Computed values

| crystal | symmetry | case | theory | remark | result |
|---|---|---|---|---|---|
| alpha-quartz SiO₂(0001) bearing 9.7 geminal silanol groups per square nanometer | - | O atom (in a molecule with no bond to the surface; bonded to C; accepting 2 H bonds from O) of intact adsorbed acetic acid, 0.70 nm⁻² coverage | r2SCAN ΔSCF on r2SCAN+rVV10 geometries | not checked against measurements | core-level O 1s binding-energy shift (relative to O bonded to C in gaseous AcOH) 0.42 eV; initial-state part of the O 1s shift (relative to O bonded to C in gaseous AcOH) 1.53 eV; final-state (screening) part of the O 1s shift (relative to O bonded to C in gaseous AcOH) -1.11 eV |
| clean Cu(111) | - | O atom (in OH; bonded to H, and to 3 Cu of the surface) of reacted HNO3 (split into NO2 (on Cu) and OH (on Cu)), 1.14 nm⁻² coverage | RPBE ΔSCF on r2SCAN+rVV10 geometries | not checked against measurements; other products may be lower | core-level O 1s binding-energy shift (relative to O bonded to H and N in gaseous HNO3, after adding the adsorbate-free surface's work function) -5.32 eV |
| Ga-Zn-O in the amorphous phase (Ga:Zn at. ratio 2:1) | - | O atom (neighbours Ga at 1.92 Å (which has 4 O), Zn at 1.95 Å (3 O), Zn at 2.00 Å (4 O), Ga at 2.12 Å (5 O); 2.38 Å from the defect) at an O vacancy holding two H (charge 0; as two H on metals; the missing O was bonded to 2 Ga and 1 Zn; nearest metals Ga at 2.0 Å, Zn at 2.0 Å, Ga at 2.3 Å, Ga at 3.2 Å and Ga at 3.2 Å) | HSE06 ΔSCF on r2SCAN geometries | not checked against measurements; a learned potential made the glass | core-level O 1s binding-energy shift (relative to its element's mean in the defect-free film) 0.49 eV |
| TiN(111)/o-Hf₀.₅Zr₀.₅O₂/TiN(111) heterostructure with extra O at an areal density of 5.6 nm⁻² | - | O atom (bonded to 3 Ti at 1.99 to 2.36 Å and 1 Hf at 2.10 Å; 2.2 Å from the defect's centre; 1.2 Å outside the electrode's outer plane that the polarization points towards) at interstitial F (2.4 Å into the orthorhombic Hf0.5Zr0.5O2 from the electrode's outer plane that the polarization points towards) in a stack | r2SCAN ΔSCF | atoms' shifts narrowly missed their lab check; one small model of the interface; the oxide has a head-to-head domain wall | core-level O 1s binding-energy shift (relative to the same atom without the defect) -0.73 eV |
| baddeleyite-type HfO$_2$ | - | Tc atom occupying a Hf lattice site, charge +3, atom: O with 1 Tc at 1.80 Å and 2 Hf at 2.27 to 2.32 Å, 1.8 Å from the defect | HSE06 ΔSCF on r2SCAN geometries | such values missed their lab check | core-level O 1s binding-energy shift (relative to the same site in the perfect crystal) 2.06 eV; core-level O 1s binding-energy shift (relative to the mean over O's sites in the perfect crystal) 1.80 eV |
| hydroxylated monoclinic ZrO₂(-111) surface (4.5 bridging OH/nm²) | - | O atom (in C11H19O2; bonded to C, and to Zr of the surface; accepting an H bond from O; one of 2 alike) of reacted 2,2,6,6-tetramethyl-3,5-heptanedione (enol) (split into C11H19O2 (on Zr) and H (on O)), 0.56 nm⁻² coverage | r2SCAN ΔSCF on r2SCAN+rVV10 geometries | not checked against measurements; other products may be lower | core-level O 1s binding-energy shift (relative to O bonded to C in gaseous Hthd) -0.66 eV; initial-state part of the O 1s shift (relative to O bonded to C in gaseous Hthd) 0.53 eV; final-state (screening) part of the O 1s shift (relative to O bonded to C in gaseous Hthd) -1.19 eV |
| amorphous multicomponent oxide with In, Ga and Zn cations in a mole ratio of 2:1:2 | - | O atom (neighbours Ga at 1.89 Å (which has 4 O), In at 2.09 Å (6 O), In at 2.25 Å (6 O); 2.84 Å from the defect) at an O vacancy holding one H (charge -1; as H on metal; the missing O was bonded to 3 In and 1 Zn; nearest metals In at 1.8 Å, In at 2.2 Å, Zn at 2.2 Å, In at 2.3 Å and Zn at 3.7 Å) | HSE06 ΔSCF on r2SCAN geometries | not checked against measurements; a learned potential made the glass; it may ionize in a larger cell; metals trap two of the electrons, and in HSE06 such forms are almost never as stable as charge +1; without the cell's charged background, about 0.2 eV higher per unit of positive charge | core-level O 1s binding-energy shift (relative to its element's mean in the defect-free film) -0.49 eV |
| InGaZnO₄ (amorphous, quench rate = 3 K/ps) | - | O atom (of those within 4 Å) whose 1s level changes most at an O vacancy holding two H (charge 0) | LAK ΔSCF on r2SCAN geometries | not checked against measurements; a learned potential made the glass; some sites include a lasting rearrangement of the glass | core-level O 1s binding-energy shift (relative to its element's mean in the defect-free film, mean over 8 sites) -0.16 eV; core-level O 1s binding-energy shift (relative to its element's mean in the defect-free film, lowest of 8 sites) -0.68 eV; core-level O 1s binding-energy shift (relative to its element's mean in the defect-free film, highest of 8 sites) 0.29 eV; scatter (1σ) of the core-level O 1s binding-energy shift (over 8 sites) 0.37 eV |
| alpha-Al₂O₃ | #167 | copper-magnesium pair (Cuᵢ–Mg_Al), charge 0, atom: O with 3 Al at 1.84 to 1.95 Å, 1 Cu at 2.08 Å and 1 Mg at 2.09 Å, 2.1 Å from the defect | PBEsol ΔSCF on r2SCAN geometries | such values missed their lab check | core-level O 1s binding-energy shift (relative to the perfect crystal) -0.26 eV |
| amorphous In-Ga-Zn oxide (In:Ga:Zn = 2:3:1) | - | O atom (neighbours Ga at 1.89 Å (which has 4 O), Zn at 2.02 Å (4 O), Zn at 2.04 Å (4 O), In at 2.13 Å (5 O); 2.64 Å from the defect) at an O vacancy (charge +2; the missing O was bonded to 2 In and 2 Ga; nearest metals Ga at 2.2 Å, In at 2.4 Å, In at 2.5 Å, Ga at 3.0 Å and Ga at 3.3 Å) | HSE06 ΔSCF on r2SCAN geometries | not checked against measurements; a learned potential made the glass; without the cell's charged background, about 0.2 eV higher per unit of positive charge | core-level O 1s binding-energy shift (relative to its element's mean in the defect-free film) 1.13 eV |
| SiO₂/Si(110) interface | - | O atom (bonded to 2 Si at 1.60 to 1.72 Å with an angle of 138°; 3.4 Å from the defect's centre; 0.1 Å into the amorphous SiO2 from the interface) at interstitial H (charge -1; 2.6 Å into the Si from the interface) in a stack | r2SCAN ΔSCF on HSE06 geometries | atoms' shifts narrowly missed their lab check; one small model of the interface | core-level O 1s binding-energy shift (relative to the same atom without the defect) -1.20 eV |
| amorphous In-Ga-Zn oxide (In:Ga:Zn = 1:2:1) | - | O atom (of a hydroxyl; neighbours In at 2.26 Å (which has 6 O), Zn at 2.34 Å (5 O), Zn at 2.42 Å (5 O), In at 2.64 Å (6 O); H at 0.968 Å; 0.97 Å from the defect) at interstitial H (charge -1; as a hydroxyl; nearest metals In at 2.5 Å, Zn at 2.6 Å, In at 2.7 Å, In at 2.7 Å and Zn at 2.8 Å) | r2SCAN ΔSCF | a learned potential made the glass; it may ionize in a larger cell; metals trap two of the electrons, and in HSE06 such forms are almost never as stable as charge +1; includes a lasting rearrangement of the glass; without the cell's charged background, about 0.2 eV higher per unit of positive charge | core-level O 1s binding-energy shift (relative to its element's mean in the defect-free film) 0.04 eV |
| In-Zn-O in the amorphous phase (In:Zn at. ratio 1:2) | - | O atom (of a hydroxyl; neighbours Zn at 1.89 Å (which has 4 O), Zn at 1.94 Å (4 O), Zn at 2.05 Å (4 O); H at 1.060 Å; 1.06 Å from the defect) at interstitial H (charge +1; as a hydroxyl; nearest metals Zn at 2.4 Å, Zn at 2.4 Å, Zn at 2.5 Å, Zn at 2.6 Å and In at 2.6 Å) | HSE06 ΔSCF on r2SCAN geometries | a learned potential made the glass; without the cell's charged background, about 0.2 eV higher per unit of positive charge | core-level O 1s binding-energy shift (relative to its element's mean in the defect-free film) 1.83 eV |
| Al₂O₃ on the As-terminated (001) face of In₀.₅Ga₀.₅As | - | O atom (bonded to 3 Al at 1.76 to 1.87 Å; 3.2 Å from the defect's centre; 5.0 Å into the amorphous Al2O3 from the interface) at an O vacancy (charge 0; 2.8 Å into the amorphous Al2O3 from the interface) in a stack | PBEsol ΔSCF on HSE06 geometries | atoms' shifts narrowly missed their lab check; one small model of the interface; the alloy is an ordered stand-in; not converged with the cell's size | core-level O 1s binding-energy shift (relative to the same atom without the defect) -0.63 eV; initial-state part of the O 1s shift (relative to the same atom without the defect) -0.49 eV |
| a-Al₂O₃/(-201) β-Ga₂O₃ heterostructure | - | O atom (bonded to 3 Al at 1.75 to 1.89 Å; 4.4 Å from the defect's centre; 1.0 Å into the amorphous Al2O3 from the interface) at an O vacancy (charge +2; 1.0 Å into the amorphous Al2O3 from the interface) in a stack | HSE06 ΔSCF | atoms' shifts narrowly missed their lab check; one small model of the interface; the glass has partly ordered | core-level O 1s binding-energy shift (relative to the same atom without the defect) 1.47 eV |
| amorphous multicomponent oxide with In, Ga and Zn cations in a mole ratio of 3:1:2 | - | O atom (neighbours Zn at 1.97 Å (which has 4 O), In at 2.09 Å (6 O), In at 2.22 Å (4 O), In at 2.33 Å (6 O); 3.73 Å from the defect) at an O vacancy holding one H (charge -1; as H on metal; the missing O was bonded to 3 In and 1 Ga; nearest metals In at 2.0 Å, Ga at 2.1 Å, In at 2.2 Å, In at 2.2 Å and Zn at 3.3 Å) | LAK ΔSCF on r2SCAN geometries | not checked against measurements; a learned potential made the glass; it may ionize in a larger cell; metals trap two of the electrons, and in HSE06 such forms are almost never as stable as charge +1; without the cell's charged background, about 0.2 eV higher per unit of positive charge | core-level O 1s binding-energy shift (relative to its element's mean in the defect-free film) -0.63 eV |